## ullmannite-type IrBiSe, +1.6% strain along [111], no Poisson relaxation
GLLB-SC results
mean electron effective mass: 0.32 m_e

## MgGeP2 (I-42d), +3% biaxial strain in the (001) plane
r2SCAN results
mean electron effective mass: 0.37 m_e

## SbAlO3 (R3m)
HSE06 results
mean electron effective mass: 0.40 m_e

## In3GaP4 (Amm2), +2.25% biaxial strain in the (001) plane
PBEsol results
mean electron effective mass: 0.05 m_e

## AgTlGeF6 (F-43m)
PBEsol results
mean electron effective mass: 0.88 m_e

## C6H6O7 (P212121)
rVV10 results
remark: doubtful
mean electron effective mass: 6.18 m_e

## PbIn2SnO6 (R-3)
LDA results
mean electron effective mass: 0.28 m_e

## Zn2SnSiO6 (R3)
PBEsol results
mean electron effective mass: 0.25 m_e

## LiLaTe2 (R-3m)
HSE06 results
mean electron effective mass: 0.38 m_e

## 36H-SiC (P3m1), -0.75% biaxial strain in the (0001) plane
r2SCAN results
mean electron effective mass: 0.51 m_e
observed: unstrained SiC (α, P63mc): electron mass = 0.6 m_e (averaged effective mass)

## fergusonite yttrium orthoniobate
LDA results
mean electron effective mass: 1.21 m_e

## RbLi2AsCl6 (R-3)
HSE06 results
mean electron effective mass: 1.08 m_e

## Sn2BiScSe2S3 (Cm), (001) plane strained biaxially by +3.6%, remaining dimensions unchanged
GLLB-SC results
mean electron effective mass: 0.28 m_e

## CSe2 (Pa-3)
GLLB-SC results
mean electron effective mass: 1.84 m_e

## tetragonal calcium titanium trioxide, -1.5% strain applied along the [110] axis
SOGGA11 results
remark: doubtful
mean electron effective mass: 0.85 m_e

## Cd2SbPO6 (Cmcm)
PBEsol results
mean electron effective mass: 0.78 m_e